{"formula": "CaAl2O4", "sg": "#11", "case": "Sn_Al defect (site 1 of 2), substituted fraction x = 1/8", "xc": "CAM-B3LYP", "remark": "doubtful", "calculated largest gap near E_F [eV]": 4.105}
{"formula": "(110) TiFeCuAl surface", "sg": "#216", "case": "film 12.4 angstroms in thickness", "xc": "hybrid DFT (HSE06)", "DOS within ~0.2 eV of E_F [states/eV per atom]": 0.528}